First-principles data

## ZrSeS [P3m1]
HSE results
high-frequency dielectric constant: 8.53
index of refraction (n): 2.92
double refraction: 0.890
sub-bandgap reflectance: 0.240
αel: 12.4 Å³ per formula unit

## yttrium bismuth oxide (Y3BiO3) [C2/m]
r²SCAN results
high-frequency dielectric constant: 8.96
phonon contribution to the static permittivity: 17.2
index of refraction (n): 2.99
double refraction: 0.962
sub-bandgap reflectance: 0.249
αel: 22.9 Å³ per formula unit

## tantalum cobalt gallium antimonide (Ta2Co2GaSb) [I-42d]
r²SCAN results
high-frequency dielectric constant: 19.2
phonon contribution to the static permittivity: 9.86
index of refraction (n): 4.38
double refraction: 0.004
sub-bandgap reflectance: 0.395
αel: 20.0 Å³ per formula unit

## half-Heusler CoSnV [F-43m]
HSE results
high-frequency dielectric constant: 24.5
index of refraction (n): 4.95
double refraction: 0.000
sub-bandgap reflectance: 0.441
αel: 10.1 Å³ per formula unit

## rubidium cobalt sulfide (Rb2CoS2) [Ibam]
r2SCAN+rVV10 and HSE06 results
high-frequency dielectric constant: 3.78
phonon contribution to the static permittivity: 3.08
index of refraction (n): 1.94
double refraction: 0.233
sub-bandgap reflectance: 0.103
αel: 15.8 Å³ per formula unit

## Al3BC [P63/mmc]
HSE results
high-frequency dielectric constant: 10.3
index of refraction (n): 3.21
double refraction: 0.405
sub-bandgap reflectance: 0.276
αel: 10.9 Å³ per formula unit

## As2Ca3O8 [R-3m]
r²SCAN results
remark: has imaginary modes
high-frequency dielectric constant: 3.23
index of refraction (n): 1.80
double refraction: 0.022
sub-bandgap reflectance: 0.081
αel: 16.6 Å³ per formula unit
wavenumber of the highest-lying longitudinal polar phonon: 979 cm⁻¹

## magnesium cadmium selenide (MgCd2Se3) [Imm2]
r2SCAN and r2SCAN+rVV10 results
high-frequency dielectric constant: 5.54
phonon contribution to the static permittivity: 2.98
index of refraction (n): 2.35
double refraction: 0.014
sub-bandgap reflectance: 0.163
αel: 23.8 Å³ per formula unit

## barium oxide (BaO2) [Pnma]
HSE results
high-frequency dielectric constant: 3.31
index of refraction (n): 1.82
double refraction: 0.057
sub-bandgap reflectance: 0.084
αel: 5.19 Å³ per formula unit
measured: BaO2 (I4/mmm): refractive index 1.85 (at 589 nm, greatest principal value)

## CO5Sb2 [Cm]
HSE results
high-frequency dielectric constant: 3.94
index of refraction (n): 1.98
double refraction: 0.160
sub-bandgap reflectance: 0.109
αel: 13.3 Å³ per formula unit

## S4SeSr5 [C2/m]
r2SCAN and r2SCAN+rVV10 results
high-frequency dielectric constant: 4.39
phonon contribution to the static permittivity: 5.86
index of refraction (n): 2.09
double refraction: 0.001
sub-bandgap reflectance: 0.125
αel: 35.2 Å³ per formula unit

## CaTiRuO6 [P-3]
HSE results
high-frequency dielectric constant: 7.30
index of refraction (n): 2.70
double refraction: 0.995
sub-bandgap reflectance: 0.211
αel: 18.2 Å³ per formula unit

## argyrodite ClLi6O5P
HSE results
high-frequency dielectric constant: 2.55
index of refraction (n): 1.60
double refraction: 0.000
sub-bandgap reflectance: 0.053
αel: 11.3 Å³ per formula unit

## gallium aluminum arsenide (GaAl2As3) [Cc]
HSE results
high-frequency dielectric constant: 8.92
index of refraction (n): 2.99
double refraction: 0.006
sub-bandgap reflectance: 0.248
αel: 23.7 Å³ per formula unit

## potassium copper telluride (KCuTe) [P63/mmc]
r2SCAN and r2SCAN+rVV10 results
high-frequency dielectric constant: 6.53
phonon contribution to the static permittivity: 2.12
index of refraction (n): 2.56
double refraction: 0.806
sub-bandgap reflectance: 0.191
αel: 13.0 Å³ per formula unit

## lead fluoride (PbF4) [I4/mmm]
HSE results
high-frequency dielectric constant: 2.65
index of refraction (n): 1.63
double refraction: 0.008
sub-bandgap reflectance: 0.057
αel: 5.98 Å³ per formula unit